Formula & System & Functional & Remark & O-Zn distance of the newly formed bond in the product [Å] \\
\hline
fluorinated wurtzite ZnO(10-10), with 11.9 F per nm² & ligand transfer F* + Sn(acac)2 → acac* + SnF(acac), which hands acac to a top Zn atom (originally bonded to 4 F and 1 O), 1.34 nm² cell & r²SCAN+rVV10 & the product has a lower form; the surface is metastable, as it has a lower form & 2.00 \\